Relaxed structures from a DFT study of the recoil ejection of OH from the surface of a rearranged form of amorphous HfO2 with F, then modified (added HF: 3.3 per nm²)

They can include metastable forms, forms that only their symmetry keeps from distorting, and reference structures, such as a clean host or a free molecule. Many lattices were held, and may come from another functional. Learned potentials proposed many of the starting structures, and made any amorphous part.

A slab (12 F, 10 H, 28 Hf and 55 O atoms), relaxed in r2SCAN with the first 49 atoms held:
105
Lattice="11.0452 0 0 -0.3012 10.8186 0 0 0 27.1" pbc="T T F"
H 3.936 6.808 2
O 4.147 7.473 2.655
H 0.503 1.544 3.021
H 2.618 3.776 3.006
O 1.034 0.885 3.479
O 1.971 3.436 3.627
H 6.892 8.544 3.691
O 1.544 9.102 3.869
O 9.528 8.735 4.066
Hf 3.057 7.979 4.209
H 4.377 10.627 4.22
O 2.018 6.307 4.3
O 4.565 9.685 4.312
O 6.901 8.257 4.61
Hf -0.088 9.996 4.559
O 10.165 4.413 4.75
Hf 2.333 1.742 4.914
O 4.261 1.958 4.916
Hf 1.026 4.792 4.981
H 6.879 6.044 4.958
O 9.872 0.572 5.287
O 6.962 5.309 5.578
O 7.571 2.533 5.751
Hf 8.725 8.243 5.782
O 1.72 0.124 5.932
Hf 5.617 9.168 6.042
O 1.548 3.061 6.13
Hf 8.717 4.309 6.109
O 3.958 7.954 6.117
Hf 5.618 2.347 6.356
O 9.403 6.454 6.39
O 10.53 9.066 6.431
O 5.564 0.263 6.567
Hf 8.797 1.012 6.78
O 7.66 9.826 6.836
O 0.983 5.385 6.872
O 5.046 4.194 6.951
O 6.887 7.56 6.973
O 9.74 2.813 7.215
Hf 6.206 5.764 7.69
O 1.466 8.172 7.661
Hf 0.733 10.249 7.7
Hf -0.152 6.857 7.828
Hf 0.517 3.438 7.92
O 7.726 4.499 7.956
O 4.279 2.079 8.061
O 6.846 1.814 8.203
Hf 3.387 7.977 8.179
O 5.192 9.052 8.168
O 9.988 0.181 8.222
O 0.979 1.505 8.349
O 4.172 6.144 8.315
O 2.768 10.192 8.519
Hf 5.297 0.324 8.65
O 10.35 5.062 8.667
Hf 3.964 3.916 8.756
O 9.392 8.089 8.786
Hf 7.326 8.689 8.81
O 2.037 4.011 9.186
O 6.79 6.821 9.45
Hf 7.509 3.137 9.612
O 5.779 4.386 9.576
O 6.705 10.435 9.62
O 0.434 9.852 9.728
Hf 10.729 1.024 9.965
O 0.447 6.901 9.992
O 8.831 1.767 10.223
O 2.933 8.19 10.22
O -0.048 3.12 10.3
O 4.375 0.336 10.417
H 5.61 4.721 10.492
Hf 10.361 5.119 10.639
Hf 2.319 10.188 10.596
O 3.867 2.96 10.659
Hf 10.037 8.573 10.692
O 8.361 4.718 10.754
F 3.488 5.605 10.86
O 7.938 8.572 10.895
O 1.535 1.161 10.978
O 6.451 2.058 11.016
Hf 1.926 3.16 11.144
O 9.526 10.475 11.251
Hf 7.843 0.393 11.392
Hf 7.503 6.598 11.361
Hf 2.024 6.821 11.365
O 9.539 6.782 11.633
O 1.063 4.999 11.774
F 5.994 5.133 11.947
F 5.576 7.523 11.937
Hf 4.704 1.601 12.006
O 0.926 8.616 11.993
F 5.777 10.805 12.407
F 3.037 10.702 12.512
F 2.857 2.468 12.839
H 0.953 8.916 12.914
F 3.163 7.299 12.99
F 8.381 1.17 13.069
F 7.232 6.61 13.433
F 3.709 4.926 13.528
Hf 5.045 6.299 13.502
F 5.42 2.388 13.666
H 5.704 3.765 14.371
O 5.928 4.687 14.688
H 6.873 4.724 14.886
F 5.015 7.346 15.067
